Rb<sub>2</sub>TeCl<sub>2</sub>Br<sub>4</sub> [I4/m], Te-site Sb (Sb<sub>Te</sub>), site fraction 1/4 by rMS-RPBEl => calculated largest energy gap near the Fermi level 1.334 eV, calculated E<sub>LUMO</sub> − E<sub>HOMO</sub> 0.198 eV
CaF<sub>2</sub> [P-62m], neutral H at an interstitial site (H<sub>i</sub>), supercell size: 27 atoms by N12-SX (remark: doubtful) => calculated largest energy gap near the Fermi level 3.503 eV [measured: undoped CaF2 (Fm-3m): band gap = 12.5 eV]
ordered In<sub>0.125</sub>Ga<sub>0.875</sub>P [R3m], P-site Sb (Sb<sub>P</sub>) (site 8 of 8), site fraction 1/24 by sX-LDA => calculated largest energy gap near the Fermi level 1.505 eV, calculated E<sub>LUMO</sub> − E<sub>HOMO</sub> 1.505 eV
SrO<sub>6</sub>Br<sub>2</sub> [Cc] by WC => calculated largest energy gap near the Fermi level 4.281 eV, calculated E<sub>LUMO</sub> − E<sub>HOMO</sub> 4.281 eV
C40 WSi<sub>2</sub>, W-site Cr (Cr<sub>W</sub>), site fraction 1/9 by HISS+SOC => calculated largest energy gap near the Fermi level 0.509 eV, calculated E<sub>LUMO</sub> − E<sub>HOMO</sub> 0.509 eV [measured: WSi2 (hexagonal, P6222): band gap = 0.4 eV (film, resistivity vs temperature)]
Ba<sub>3</sub>LaRu<sub>2</sub>O<sub>9</sub> [P6<sub>3</sub>/mmc], Ru-site Rh (Rh<sub>Ru</sub>), site fraction 1/4 by r²SCANh (remark: doubtful) => calculated largest energy gap near the Fermi level 0.477 eV
TiGeO<sub>4</sub> [Cm], neutral Ti interstitial (Ti<sub>i</sub>), supercell size: 36 atoms by r²SCAN+rVV10 => calculated largest energy gap near the Fermi level 1.805 eV, calculated E<sub>LUMO</sub> − E<sub>HOMO</sub> 0.367 eV
Zn<sub>6</sub>S<sub>5</sub>Se [P31m], neutral Zn vacancy defect (Vac<sub>Zn</sub>) (site 1 of 3), supercell size: 36 atoms by DFT-HSE06 => calculated largest energy gap near the Fermi level 3.217 eV, calculated E<sub>LUMO</sub> − E<sub>HOMO</sub> 0.000 eV
Y<sub>2</sub>MnSnO<sub>6</sub> [R3] by DD-r²SCANH => calculated largest energy gap near the Fermi level 3.927 eV, calculated E<sub>LUMO</sub> − E<sub>HOMO</sub> 3.927 eV, maximum local spin moment 4.583 Bohr magnetons
ordered Mg<sub>0.75</sub>Hg<sub>0.25</sub>S [Cmmm] by DFT-HSE06 => calculated largest energy gap near the Fermi level 1.134 eV, calculated E<sub>LUMO</sub> − E<sub>HOMO</sub> 1.134 eV
Pb<sub>2</sub>Sn<sub>2</sub>SeTe<sub>3</sub> [C2/m], Te-site Cl (Cl<sub>Te</sub>) (next to 4 Pb and 2 Sn), x_Cl = 8.33% by DFT-HSE06 => calculated largest energy gap near the Fermi level 0.538 eV, calculated E<sub>LUMO</sub> − E<sub>HOMO</sub> 0.000 eV
ZrSnSe<sub>4</sub>, Zr-site Y (Y<sub>Zr</sub>) in a sheet, site fraction 1/4 by AM05 => calculated largest energy gap near the Fermi level 0.502 eV, calculated E<sub>LUMO</sub> − E<sub>HOMO</sub> 0.000 eV
WO<sub>3</sub> [P6<sub>3</sub>/mcm], O-site Cl (Cl<sub>O</sub>) (next to 1 W), site fraction 1/18 by DFT-r2SCAN => calculated largest energy gap near the Fermi level 1.414 eV, calculated E<sub>LUMO</sub> − E<sub>HOMO</sub> 0.000 eV [measured: undoped WO3 (monoclinic, P21/c): band gap = 2.79 eV (powder, sheet-like crystals with predominant {002} facets)]
Zn4STe3 [Amm2], neutral Te interstitial, 32-atom cell by GW (G0W0@PBEsol) => calculated largest energy gap near the Fermi level 1.619 eV, calculated E<sub>LUMO</sub> − E<sub>HOMO</sub> 1.619 eV
Cd5Hg2ZnS8 [Cm], neutral Cd vacancy (site 3 of 5), 48-atom cell by DFT-HSE06 => calculated largest energy gap near the Fermi level 1.563 eV, calculated E<sub>LUMO</sub> − E<sub>HOMO</sub> 0.000 eV, maximum local spin moment 0.309 Bohr magnetons
In<sub>3</sub>Ga<sub>3</sub>Se<sub>5</sub>Te [P3m1], neutral In-on-Ga antisite defect (In<sub>Ga</sub>) (site 1 of 3), supercell size: 48 atoms by PBEsol+D3 => calculated largest energy gap near the Fermi level 0.318 eV, calculated E<sub>LUMO</sub> − E<sub>HOMO</sub> 0.318 eV
Sc<sub>3</sub>CrS<sub>6</sub> [R-3], S-site Br (Br<sub>S</sub>), x_Br = 16.7% by DFT-r2SCAN => calculated largest energy gap near the Fermi level 0.456 eV, calculated E<sub>LUMO</sub> − E<sub>HOMO</sub> 0.385 eV
wolframite-type InVO4 [P2/c], P substituting for O (2-fold site), 6.25% P by HISS (remark: doubtful) => calculated largest energy gap near the Fermi level 2.372 eV
double perovskite Sr<sub>2</sub>AlTaO<sub>6</sub> [Fm-3m], Al-site Pt (Pt<sub>Al</sub>), site fraction 1/4 by N12-SX => calculated largest energy gap near the Fermi level 2.718 eV, calculated E<sub>LUMO</sub> − E<sub>HOMO</sub> 0.000 eV
ZnTe [F-43m], Zn-site Ti (Ti<sub>Zn</sub>), site fraction 1/16 by DFT-HSE06 => calculated largest energy gap near the Fermi level 1.879 eV, calculated E<sub>LUMO</sub> − E<sub>HOMO</sub> 1.879 eV, net spin magnetization integrated over the cell 2 Bohr magnetons, maximum local spin moment 1.586 Bohr magnetons [measured: undoped ZnTe (F-43m): band gap = 2.26 eV (bulk)]
In<sub>4</sub>Ga<sub>3</sub>AlSb<sub>8</sub> [Pm] by DFT-HSE06 => calculated largest energy gap near the Fermi level 0.452 eV, calculated E<sub>LUMO</sub> − E<sub>HOMO</sub> 0.452 eV
SnS2 [I41/amd], Re substituting for Sn, 1 in 8 by r²SCAN+D3(BJ) => calculated largest energy gap near the Fermi level 0.516 eV, calculated E<sub>LUMO</sub> − E<sub>HOMO</sub> 0.516 eV [measured: SnS2 (P-3m1): band gap = 2.1 eV (n-type)]
Ca<sub>2</sub>Zn<sub>2</sub>As<sub>3</sub> [P-1], neutral Ca vacancy defect (Vac<sub>Ca</sub>) (10-fold site), supercell size: 28 atoms by DFT-r2SCAN => calculated largest energy gap near the Fermi level 0.493 eV, calculated E<sub>LUMO</sub> − E<sub>HOMO</sub> 0.000 eV
W3Se2Te4 [P3m1], As substituting for Se (site 2 of 2), 1 in 8 by DD-RSH-CAM (remark: doubtful) => calculated largest energy gap near the Fermi level 0.295 eV, net spin magnetization integrated over the cell 0.000 Bohr magnetons, maximum local spin moment 0.001 Bohr magnetons